compound  space group  method  result
Ca15ZnAl24O52  R3m  r2SCAN meta-GGA  volume 14.6 Å³/atom
MgCdZn$_{2}$S$_{4}$  I$\bar{4}$2m  r2SCAN+rVV10  density 3.83 g/cm³; energy above competing phases 32 meV/atom; cohesive energy 3.43 eV/atom